Computed values

When Ta diffusion along the Σ9 (114)[1-10] symmetric tilt grain boundary in bcc Mo is calculated with PBEsol (remark: the same calculation in r2SCAN missed its lab check), the relative energy of substitutional Ta, referenced to the most stable Ta state there is 0.00 eV, the ΔE(Ta_Mo–V_Mo) vs. the lowest-energy Ta configuration there is 1.51 eV and the energy difference between the Ta interstitial or interstitialcy and the most stable state of Ta there is 1.38 eV.
We ran PBEsol on intergranular diffusion of Ta along the Σ5 (210)[001] symmetrical tilt boundary in fcc Cu (remark: the same calculation in r2SCAN missed its lab check) and found that its relative energy of substitutional Ta, referenced to the most stable Ta state there is 0.03 eV, its ΔE(Ta_Cu–V_Cu) vs. the lowest-energy Ta configuration there is 0.00 eV and its energy difference between the Ta interstitial or interstitialcy and the most stable state of Ta there is 0.08 eV.